| crystal | case | theory | remark | result |
|---|---|---|---|---|
| Ge–Ge oxidation by HOCl(aq) in the GeH2(GeH3)-GeH3 cluster model of Ge | 3 further explicit waters, etchant at 1 mol/L, one-step oxidation | r2SCAN-D4/SMD//B3LYP-D4 | this method missed its lab check | Gibbs free energy of association of the separated reactants into the reactant complex at 25 °C 26.5 kJ/mol; Gibbs energy of the transition state relative to the separated reactants (2 Ge-O bonds form, Ge-Ge breaks, O-Cl breaks and H transfer, 25 °C) 90.0 kJ/mol; free energy of the product complex with respect to the isolated reactants at 25 °C -269.3 kJ/mol |
| aqueous cleavage of the Si-O bond of SiF3-OSi(CH3)3 (a cluster model of a silylated oxide or low-k film) by HF | 3 further explicit waters, etchant at 1 mol/L, associative path | r2SCAN-D4/SMD//B3LYP-D4 | this method missed its lab check | Gibbs free energy of association of the separated reactants into the reactant complex at 25 °C 24.2 kJ/mol; free energy of TS1 with respect to the isolated reactants at 25 °C (Si–F formation with 2 H transfers) 36.0 kJ/mol; ΔG of the first intermediate (adduct) vs. separated reactants at 25 °C 9.8 kJ/mol; ΔG(isolated reactants → TS2) at 25 °C (Si-O formation and 2 H transfers in TS2) 29.4 kJ/mol; relative free energy at 25 °C of the adduct formed as the second intermediate, with the sum of the isolated reactants set to zero 3.2 kJ/mol; Gibbs free energy change from the isolated reactants to the third transition state (coupled Si-O cleavage and H transfer) at 25 °C 40.3 kJ/mol |
| HF-induced splitting of Si(OH)3-N(CH3)2 (SiCN model cluster) at its Si–N bond with H3O⁺ as co-reactant under aqueous conditions | 3 further explicit waters, etchant at 1 mol/L, its parts already together, associative path | ωB97M-V/SMD//B3LYP-D4 | this method missed its lab check | Gibbs free energy of association of the separated reactants into the reactant complex at 25 °C -40.2 kJ/mol; Gibbs free energy of the first transition state (Si-F bond formation and H transfer) relative to the separated reactants at 25 °C -23.4 kJ/mol; Gibbs free energy change for forming the intermediate adduct from the separated reactants at 25 °C -73.1 kJ/mol; Gibbs energy of the Si–N cleavage/H-transfer transition state TS2 at 25 °C relative to the reactants at infinite separation -40.6 kJ/mol; free energy of the product complex with respect to the isolated reactants at 25 °C -132.1 kJ/mol |
| the aqueous cleavage of the Si-O bond of Si-OH at a corner of the cube Si8O12, whose other corners bear H (a cluster model of SiO2) by HF with H3O⁺ | 3 further explicit waters, etchant at 1 mol/L, its parts already together, associative path | ωB97M-V/C-PCM//B3LYP-D4 | this method missed its lab check | Gibbs free energy of association of the separated reactants into the reactant complex at 25 °C 30.7 kJ/mol; free energy of TS1 with respect to the isolated reactants at 25 °C (Si–F formation with 2 H transfers) 83.8 kJ/mol; ΔG of the first intermediate (adduct) vs. separated reactants at 25 °C 62.5 kJ/mol; relative free energy at 25 °C of the adduct formed as the second intermediate, with the sum of the isolated reactants set to zero 32.8 kJ/mol; Gibbs free energy of TS3 (Si-O bond cleavage) relative to the separated reactants at 25 °C 60.4 kJ/mol; free energy of the product complex with respect to the isolated reactants at 25 °C 9.2 kJ/mol |
| the aqueous cleavage of the B-O bond of B(OH)2-OB(OH)2 (a cluster model of B2O3) by HF | 3 further explicit waters, etchant at 1 mol/L, associative path | r2SCAN-D4/SMD//B3LYP-D4 | this method missed its lab check | Gibbs free energy of association of the separated reactants into the reactant complex at 25 °C 14.6 kJ/mol; Gibbs free energy of the first transition state (B-F bond formation and H transfer) relative to the separated reactants at 25 °C 41.8 kJ/mol; ΔG of the first intermediate (adduct) vs. separated reactants at 25 °C 12.8 kJ/mol; relative free energy at 25 °C of the adduct formed as the second intermediate, with the sum of the isolated reactants set to zero 26.8 kJ/mol; Gibbs free energy of TS3 (B-O bond cleavage) relative to the separated reactants at 25 °C 30.9 kJ/mol; free energy of the product complex with respect to the isolated reactants at 25 °C 11.5 kJ/mol |
| Ge–H bond-breaking reaction between HF and the GeH(GeH3)2–H cluster model of Ge in water | 1 further explicit water, etchant at 1 mol/L, direct path with no adduct | ωB97M-V/C-PCM//B3LYP-D4 | this method missed its lab check | Gibbs free energy of association of the separated reactants into the reactant complex at 25 °C 38.0 kJ/mol; ΔG‡ vs. separated reactants (Ge–F formation, Ge–H cleavage, H transfer, 25 °C) 177.0 kJ/mol; free energy of the product complex with respect to the isolated reactants at 25 °C 21.4 kJ/mol |
| aqueous cleavage of the Si-O bond of Si(OH)3-OCH3 (a cluster model of deposited SiO2) by HF with H3O⁺ | 3 further explicit waters, etchant at 1 mol/L, its parts already together, associative path | r2SCAN-D4/SMD//B3LYP-D4 | this method missed its lab check | Gibbs free energy of association of the separated reactants into the reactant complex at 25 °C 18.1 kJ/mol; free energy of TS1 with respect to the isolated reactants at 25 °C (Si–F formation with 3 H transfers) 50.8 kJ/mol; Gibbs free energy change for forming the intermediate adduct from the separated reactants at 25 °C 11.0 kJ/mol; Gibbs free energy of TS2 (Si–O bond cleavage) relative to the separated reactants at 25 °C 18.1 kJ/mol; free energy of the product complex with respect to the isolated reactants at 25 °C -15.6 kJ/mol |
| combined attack of HF(aq) and H3O⁺(aq) that cleaves the Si–N bond in silicon nitride modeled as the cluster Si(NH2)2(OH)-NH2 | 3 further explicit waters, etchant at 1 mol/L, its parts already together, associative path | DLPNO-CCSD(T)/CBS//B3LYP-D4 plus ωB97M-V/SMD solvation | this method missed its lab check | Gibbs free energy of association of the separated reactants into the reactant complex at 25 °C -28.9 kJ/mol; Gibbs free energy of the first transition state (Si-F bond formation) relative to the separated reactants at 25 °C -17.2 kJ/mol; Gibbs free energy change for forming the intermediate adduct from the separated reactants at 25 °C -133.5 kJ/mol; Gibbs free energy of TS2 (Si–N bond cleavage) relative to the separated reactants at 25 °C -83.1 kJ/mol; free energy of the product complex with respect to the isolated reactants at 25 °C -188.5 kJ/mol |